DFT results

Within WC, VNb₂TaO₈ [Pm] ([010], [100] shear strain component = +6.75%) is found to have a magnetic moment per atom of 0.20 μB/atom. NbMoN₂ [Pmm2] (at the lattice parameters of WMoN₂) was studied in DFT-LDA, where its DOS within ~0.2 eV of E_F equals 0.382 states/eV per atom. Sn₃Ge₂SiN₈ [C2/m] (ε = +2% along [001], all other strain components zero) was studied in GGA-PBEsol, where its mean nearest-neighbour distance equals 1.998 angstrom, its shortest N–neighbor distance in the first coordination shell equals 1.951 angstrom and its d_max from N to its first coordination shell equals 2.158 angstrom. In₄P₃As [Pmm2] was studied in GFN1-xTB (tight binding), where its V/N equals 26.9 A^3/atom. Within GGA-PBE, K₃S₂O [P3] is found to have an a-axis length of 8.255 angstrom, a unit-cell edge length c of 5.534 angstrom, a crystal density of 2.008 g/cm³, a mean nearest-neighbour distance of 2.293 angstrom, a shortest K–neighbor distance in the first coordination shell of 2.689 angstrom and a d_max from K to its first coordination shell of 2.781 angstrom. Mg₂CdZn₂O₅ [R3m] (biaxially strained by +0.75% in the (101̄0) plane) was studied in GGA-PBE, where its hole effective mass (harmonic mean over directions) equals 0.610 m_0, its strain-induced change in total energy equals 0.644 meV atom⁻¹ and its mean in-plane stress σ_∥ (positive = tensile) equals 1.312 GPa. ZrTa₂N₃ [P3̄m1] was studied in PET-OMAD-S (machine-learned potential), where its ΔE_f equals -1.40 eV/atom. LiCdAuSn [F4̄3m] was studied in PET-MAD-S 1.6 (machine-learned potential) (remark: without LO-TO splitting), where its highest Γ-point phonon frequency equals 256 cm-1. Ga₃PAsSb [Cm] was studied in GGA-PBEsol, where its hole effective mass (harmonic mean over directions) equals 0.074 m_0, its arithmetic mean of the Voigt and Reuss shear moduli equals 41.08 GPa, its Young's modulus E in the Hill approximation equals 102.2 GPa, its polycrystalline Poisson's ratio ν (Hill average) equals 0.244 and its hardness (Vickers, empirical estimate) equals 6.203 GPa. ScSbSeTe₂ [P2₁/m] was studied in PBE+D3(BJ), where its m_e* equals 0.63 m_0. Within optB88-vdW, Co₂PdMn [P2₁/m] is found to have a magnetic moment per atom of 0.53 μB/atom. Within GGA-PBEsol, CdAl4 [R-3m] (+1% uniaxial strain along [11-20]) is found to have a strain-induced change in total energy of 0.234 meV atom⁻¹ and a uniaxial stress (+ tensile, − compressive) of 0.312 GPa.